{"compound": "interstitial O near the interface of amorphous HfO2 on amorphous In2O3", "system": "3.4 Å into the amorphous HfO2 from interface 2, bonded to 3 Hf + 1 O at charge 0, bonded to 3 Hf at charge -2", "method": "HSE06", "remark": "one site in one model; a metastable level; its depth differs with its charge; this method missed its lab check", "ε(-1/-2) − E_VBM, a-In2O3 [eV]": 1.96, "separation between the amorphous In2O3 conduction-band edge and the -1/-2 trap level, E_C − E_t [eV]": 0.08, "ε(-1/-2) − E_VBM, a-HfO2 [eV]": 1.98, "separation between the amorphous HfO2 conduction-band edge and the -1/-2 trap level, E_C − E_t [eV]": 3.57}